{"compound": "amorphous SiO2 with 4.1 Si-CH3 per nm²", "system": "C atom (in C5H10O2; bonded to 2 O and C, and to C of the surface) of reacted tBuCOOH (turned into C6H13O2 (with CH3 from the slab, on Si)), coverage 0.69 per nm²", "method": "HSE06 ΔSCF on r2SCAN+rVV10 geometries", "remark": "not checked against measurements; one small patch, and a learned potential made the glass; other products may be lower", "core-level C 1s binding-energy shift (relative to C bonded to 2 O and C in gaseous tBuCOOH) [eV]": -1.93}
{"compound": "amorphous-phase InGaZnO4", "system": "O atom (bonded to 1 In and 2 Ga; 2.93 Å from the defect) at interstitial H (charge -1; as a hydroxyl; nearest metals Zn at 2.6 Å, Zn at 2.7 Å, In at 2.7 Å, Ga at 3.1 Å and Ga at 3.3 Å)", "method": "r²SCAN", "remark": "not checked against measurements; a learned potential made the glass; metals trap two of the electrons, and in HSE06 such forms are almost never as stable as charge +1; includes a lasting rearrangement of the glass; without the cell's charged background, about 0.2 eV higher per unit of positive charge; with the core hole its sign may differ", "initial-state chemical shift of the O 1s binding energy from its mean in the defect-free film [eV]": -0.26, "change in the atom's initial-state O 1s binding energy on introducing the defect [eV]": -0.43}